B3LYP-D4/C-PCM gives the hydrolysis TS of the W-O bond in the WO3 cluster model WO2(OH)-OWO2OH, solvated in water (6 further explicit waters, in pure water, hydrolysis; at this point: W-O breaks) a distance between the central W and the leaving O of 3.198 Å and an imaginary frequency magnitude of 54 cm⁻¹.
ωB97X-D3(BJ) gives the gas-phase proton-transfer ligand exchange between WO2Cl2 and CH3CH(CH3)OH forming WO2(CH3CH(CH3)O)Cl + HCl a newly formed W–O bond distance in product 1 of 1.85 Å, a W-O Mayer BO (bond formed, product 1) of 1.11, a Hirshfeld charge q(W) in the first product of 0.82 e, a H-Cl distance (new bond, second product) of 1.28 Å and a MBO(H–Cl) for the new bond in the second product of 0.99.